First-principles data

DFT (PBEsol) run on CaCu₂Si in R3̄m, No. 166, (101̄0)-oriented surface, 3.5 Å film finished: γ_surf = 1.4 J m⁻²